Computed values

Q: What does rVV10 give for Fe4Pt5 (space group I4/mmm, No. 139)?
A: The mean density of states in a window of roughly ±0.2 eV centred on E_F is 1.046 states/eV per atom, the near-E_F spin polarization is -49.04 % and the largest local spin magnetic moment μ_spin is 2.787 μB.

Task: estimate the PBEsol result for TiCrRu5Ir (space group Amm2, No. 38) (at 16 GPa).
Answer: calculated E_g 0.00 eV